{"formula": "Heusler Co₂GaMn", "xc": "WC", "electronic density of states near the Fermi level (within about 0.2 eV) [states/eV per atom]": 0.583, "⟨v_F⟩ [10⁵ m/s]": 1.987, "DOS spin polarization near E_F [%]": 73.15, "largest on-site spin moment [μ_B]": 2.633, "expt.": "ordered moment = 3 μB (L21, for Mn)"}
{"formula": "As₂La₃N", "sg": "Immm", "xc": "hybrid DFT (HSE06)", "Debye temperature from elastic constants [K]": 297.4}
{"formula": "MgNa2SnSSe3", "sg": "Cm", "xc": "DFT (r2SCAN)", "remark": "doubtful", "hole conductivity effective mass (directional harmonic mean) [m_0]": 1.150}
{"formula": "Ti2Te", "sg": "P63/mmc", "xc": "HISS", "electronic density of states near the Fermi level (within about 0.2 eV) [states/eV per atom]": 0.499}
{"formula": "Fe₅Hf", "sg": "F4̄3m", "case": "external pressure of 2.5 GPa", "xc": "r2SCAN+SOC", "magnetic moment per atom [μ_B/atom]": 1.95}
{"formula": "N₂Ti₃Zr", "sg": "Amm2", "xc": "optB86b-vdW", "formation energy from the elements [eV/atom]": -1.42}
{"formula": "GaHg₂NaS₄", "sg": "I4̄2m", "xc": "hybrid DFT (HSE06)", "formation energy from the elements [eV/atom]": -0.66}
{"formula": "KO₃Ta", "sg": "Pm3̄m", "case": "uniaxially strained by +1% along [111]", "xc": "DFT (r2SCAN)", "remark": "without LO-TO splitting", "maximum zone-center phonon frequency (no LO-TO splitting) [cm^-1]": 533, "expt.": "unstrained KO3Ta (cubic perovskite, Pm-3m): highest zone-centre phonon = 838 cm⁻¹ (295 K, infrared reflectance)"}
{"formula": "GeMnSr", "sg": "P4/nmm", "case": "uniaxially strained by +2% along [001]", "xc": "AM05", "magnetic moment per atom [μ_B/atom]": 0.74}
{"formula": "Ag₂Al₂SSe₂Te", "sg": "C2", "xc": "DFT (PBEsol)", "remark": "doubtful", "static dielectric constant ε_0": 9.9}
{"formula": "AgAlAu₂", "sg": "P6₃/mmc", "xc": "PET-OMat-S (machine-learned potential)", "stiffness matrix element C44 [GPa]": 31.92, "Hill-averaged Poisson ratio": 0.401, "isotropic aggregate V_P [km/s]": 3.338, "S-wave velocity of the polycrystalline material [km/s]": 1.355, "Debye temperature from elastic constants [K]": 173.1}
{"formula": "F₂O₃SnSr₂", "sg": "P4/nmm", "xc": "SevenNet-l3i5 (machine-learned potential)", "average volume per atom [Å3/atom]": 15.9}
{"formula": "B₃Pt", "sg": "P6̄m2", "xc": "MS-B86bl", "electronic density of states near the Fermi level (within about 0.2 eV) [states/eV per atom]": 0.286, "⟨v_F⟩ [10⁵ m/s]": 6.090}
{"formula": "Ag₄CuIr", "sg": "I422", "xc": "BEEF-vdW", "formation energy from the elements [eV/atom]": 0.32}
{"formula": "Cd₂HgSe₄Zn", "sg": "P3m1", "xc": "rMS-RPBEl", "formation energy from the elements [eV/atom]": -0.45}
{"formula": "CSiTiV", "sg": "P3̄m1", "xc": "WC", "electronic density of states near the Fermi level (within about 0.2 eV) [states/eV per atom]": 0.430}